First-principles data

* Mg2Cu2SiGeO8 (Imm2, #44), +3.6% biaxial strain in the (100) plane, other dimensions held: DFT-PBEsol net magnetic moment μ 0.14 Bohr magnetons per atom
* Co3NiCu3In (P-6m2, #187): LAK net magnetic moment μ 0.75 Bohr magnetons per atom
* BaFe2Te3 (Cmcm, #63): AM05 net magnetic moment μ 0.80 Bohr magnetons per atom
* Ag2NiSn (Fm-3m, #225), on the lattice of Cu2NiSn: DFT-r2SCAN net magnetic moment μ 0.00 Bohr magnetons per atom